Cl2I2Ti [Cmmm, No. 65]; r²SCAN+D3(BJ); average volume per atom: 30 Å3/atom
AgAuTi2 [Pmm2, No. 25], 1:1 superlattice; MACE-MPA-0 (machine-learned potential); average volume per atom: 17 Å3/atom